DFT results

Calculations on a short-circuited capacitor of tetragonal P4mm BaTiO3(001) with VN(001) electrodes (16 cation planes thick, ending in TiO2 below and BaO above, rock-salt VN strained to fit the film, abrupt single-domain model, polarized away from the top interface, at the interface that the polarization points toward) with r²SCAN+rVV10 (remark: not checked against measurements) yield a distance between the film's outermost cation plane and the first electrode plane of 2.01 Å, a buckling Δz of the first electrode plane of 0.22 Å, a total Bader charge in the interface-side half of the electrode slab of 1.76 e/nm², a mean Bader charge q_Bader of the film's outermost O of -1.27 e and a maximum height of the film's O atoms above its outermost cation plane of -0.03 Å.
With r²SCAN+rVV10, we obtain for a short-circuited Ru(0001)/HfO2(111)/Ru(0001) capacitor with a polar Pca2_1 film (6 cation planes thick, hcp Ru strained to fit the film, abrupt single-domain model, polarization counted from cubic fluorite, with 1/2 O added and 1/2 H added for each outermost cation at its top interface, polarized toward the top interface, at the interface that the polarization points away from) (remark: not checked against measurements) a distance between the film's outermost cation plane and the first electrode plane of 2.90 Å, a buckling Δz of the first electrode plane of 0.15 Å, a total Bader charge in the interface-side half of the electrode slab of 1.29 e/nm², a mean Bader charge q_Bader of the film's outermost O of -1.24 e and a maximum height of the film's O atoms above its outermost cation plane of 0.98 Å.